Simulation summary

- Na3H2F (P-3m1): r2SCAN mean atomic volume 13.1 Å3/atom
- FrP15 (P-1): r²SCAN+rVV10 E_hull 0.0 meV/atom, theoretical density 2.83 g/cm^3, formation energy E_f calculated with spin–orbit coupling (SOC) -0.122 eV atom⁻¹
- ZrMnCsF7 (Cmcm): r²SCAN+U magnetic moment 0.00 μB/atom
- Sr2AgP2O8 (C2/m): r2SCAN magnetic moment 0.00 μB/atom
- RbBS3 (P2_1/c): r2SCAN electric field gradient (EFG) V_zz at rubidium nuclei 2.48 ×10²¹ V/m², Rb-site field-gradient asymmetry parameter 0.82, unsigned quadrupole coupling constant (QCC) of Rb 8.00 MHz, highest Rb NQR frequency 4.42 MHz, electric field gradient (EFG) V_zz at boron nuclei -0.39 ×10²¹ V/m², B-site field-gradient asymmetry parameter 0.06
- AlCuLaSi2 (I-4m2): r2SCAN width of the hyperbolic frequency range 0.00 eV, mean imaginary part of the interband dielectric function from 800 to 2500 nm 31
- Zn4Cu2Ca (I4/mmm): r2SCAN bulk modulus B_0 88 GPa
- ZnIn3 (P4/mmm): r2SCAN reflectance at 450 nm 92 %, reflectance at 550 nm 92 %, reflectance at 633 nm 92 %, reflectance at 650 nm 92 %